{"compound": "BiCsF4", "space_group": "R-3m", "method": "rev-vdW-DF2", "volume [A^3/atom]": 20.4}